Compound  Space group  System  Method  Result
titanium aluminum nitride Ti₂AlN  P6₃/mmc  Gaᵢ diffusion  r²SCAN  μ(Ga) at the transition state 0 μ_B; V_rel (saddle point) 11.4 Å3; shortest Ga-Al interatomic distance at the saddle point 2.30 Å; shortest Ga-Ti interatomic distance at the saddle point 2.60 Å
vanadium aluminum carbide V₂AlC  P6₃/mmc  gallium replacing carbon  r²SCAN  Ga magnetic moment 0 μ_B; trace of the relaxation volume tensor 15.2 Å3; nearest Ga–V separation 2.25 Å; nearest Ga–C separation 2.91 Å